First-principles data

HO₂⁻-mediated Ge–Ge bond oxidation of the Ge model cluster GeH(GeH₃)₂–GeH₃ in water, 3 extra explicit waters, c(etchant) = 1 mol/L, oxidation in one step by r2SCAN-D4/SMD//B3LYP-D4 (remark: this method missed its lab check) => Gibbs energy of the reactant complex relative to the separated reactants (25 °C) 16.3 kJ/mol, Gibbs energy of the transition state relative to the separated reactants (2 Ge-O bonds form, Ge-Ge breaks and O-O breaks, 25 °C) 81.2 kJ/mol, Gibbs energy of the product complex relative to the separated reactants (25 °C) -314.8 kJ/mol